Crystal  Symmetry  Case  Functional  Result
UTiO5  C2/c  -  r2SCAN+rVV10  ΔEf -3.32 eV/atom
YMnBr  P-3m1  u: 6.0, j: 0.82, double counting: following, kelvin: 600  PBEsol+DMFT at 600 K with U = 6 eV and J = 0.82 eV, paramagnetic  DMFT bandgap Eg in the PM phase 0.0 eV; m*/m_band (DMFT) 1.6; γ_DMFT per f.u. 5.5 mJ/(mol K²); largest screened local moment along one axis from paramagnetic DMFT 0.6 Bohr magnetons; largest DMFT instantaneous local moment m_inst along the spin quantisation axis 2.32 Bohr magnetons